Calculations on BaSb2 (P21/m) with r2SCAN yield a G of 16 GPa and an E of 41 GPa. With r2SCAN, we obtain for Ni3Ga2Al2 (I4/mmm, No. 139) a G of 45 GPa and an E of 122 GPa.